{"compound": "MgAl(HPO4)(PO4)·2H2O", "space_group": "No. 4", "method": "r²SCAN", "mean phonon frequency (Mg) [cm-1]": 318, "mean phonon frequency (Al) [cm-1]": 481, "mean phonon frequency (H) [cm-1]": 1670, "mean phonon frequency (P) [cm-1]": 651, "mean phonon frequency (O) [cm-1]": 500}
{"compound": "L10-ordered FeAu", "method": "r²SCAN", "mean phonon frequency (Fe) [cm-1]": 162, "mean phonon frequency (Au) [cm-1]": 98}
{"compound": "MgO (magnesium monoxide)", "space_group": "No. 194", "method": "r²SCAN", "mean phonon frequency (Mg) [cm-1]": 349, "mean phonon frequency (O) [cm-1]": 446}
{"compound": "CdIn2GeAs4", "space_group": "No. 121", "method": "r2SCAN+rVV10", "mean phonon frequency (Cd) [cm-1]": 99, "mean phonon frequency (In) [cm-1]": 121, "mean phonon frequency (Ge) [cm-1]": 187, "mean phonon frequency (As) [cm-1]": 174}
{"compound": "O3-NaVS2", "method": "r²SCAN", "mean phonon frequency [cm-1]": 208, "Debye temperature of the mean phonon frequency [K]": 399, "widest phonon gap [cm-1]": 0, "zero point energy [meV/atom]": 38.7, "isochoric specific heat at 298 K [J/(g K)]": 0.660}
{"compound": "arsenopyrite-type FeAsSe", "method": "r²SCAN", "mean phonon frequency (Fe) [cm-1]": 278, "mean phonon frequency (As) [cm-1]": 193, "mean phonon frequency (Se) [cm-1]": 211}
{"compound": "K4PtAs2", "space_group": "No. 166", "method": "r2SCAN+rVV10", "mean phonon frequency (K) [cm-1]": 102, "mean phonon frequency (Pt) [cm-1]": 82, "mean phonon frequency (As) [cm-1]": 124}
{"compound": "BaPd(SeO3)2", "space_group": "No. 15", "method": "r²SCAN", "mean phonon frequency (Ba) [cm-1]": 90, "mean phonon frequency (Pd) [cm-1]": 189, "mean phonon frequency (Se) [cm-1]": 243, "mean phonon frequency (O) [cm-1]": 425}